Formula, Case, Theory, Magnetic moment within the TiO's atomic spheres (at 9.19 fs) [μB], Magnetic moment within the TiO's atomic spheres (at 19.46 fs) [μB], Magnetic moment within the TiO's atomic spheres (at 30.88 fs) [μB], Magnetic moment within the TiO's atomic spheres (at 44.63 fs) [μB], Magnetic moment within the TiO's atomic spheres (at 61.09 fs) [μB], Magnetic moment within the TiO's atomic spheres (at 83.55 fs) [μB]
"initially clean TiN(100) in which N is replaced by 2 O, 11.2 per square nanometre", "recoil ejection of TiO from the surface, single trajectory, E_recoil = 11.08 eV, whole-group kick of TiO (shared ligands counted) outward along the normal, 4 Ti-O + 2 O-Ti anchoring bonds, Ti depth 0.44 Å below the highest atom, 0.71 nm² cell at 0 K", r²SCAN molecular dynamics, 0.71, 0.80, 0.88, 0.92, 1.06, 1.08